1. Pa2CH2 [P-3m1]: r²SCAN cell volume per atom 14 Å3/atom
2. AlZn5Ni6 [P2/m]: r²SCAN mean Ni Bader volume 12.8 Å³, mean Zn Bader volume 11.2 Å³, mean Al Bader volume 5.9 Å³
3. Al3Ga4AuCa2 [P-4m2]: r²SCAN closest Ga–Al contact distance 2.49 Å, closest Au–Ga contact distance 2.62 Å, closest Ca–Ga contact distance 3.22 Å
4. Ca3Ge4 [P6_3/m]: r²SCAN energy above the ground-state hull 13 meV per atom, cohesive energy 3.77 eV per atom, mass density 4.11 g/cm3
5. Ga2FeSe3S [P1]: r²SCAN stiffness coefficient c11 60.3 GPa, stiffness coefficient c12 30.7 GPa, stiffness coefficient c13 35.9 GPa, stiffness coefficient c22 65.0 GPa, stiffness coefficient c23 33.8 GPa, stiffness coefficient c33 63.1 GPa
6. C7H7N5O3 [P-1]: r2SCAN+rVV10 average electron effective mass 4.10 m_e
7. Lu2Ba3O5S [P4/mmm]: r²SCAN EFG tensor eigenvalue V_zz for Lu 36.1 ×10²¹ V/m², (V_xx − V_yy)/V_zz at the Lu site 0.00, magnitude of C_Q(Lu) 3045 MHz, highest pure quadrupole resonance frequency of lutetium 653 MHz, EFG tensor eigenvalue V_zz for S 2.87 ×10²¹ V/m², (V_xx − V_yy)/V_zz at the S site 0.00
8. RhPS4 [P-1]: r2SCAN+rVV10 electron DOS mass m_de 2.3 m_e, effective density of states in the conduction band at 300 K 8.9e+19 cm⁻³, spacing of the two lowest CBs 0.09 eV, hole effective mass m_h* 1.6 m_e, m_h* (DOS) 4.3 m_e, valence-band effective DOS at 300 K 2.2e+20 cm⁻³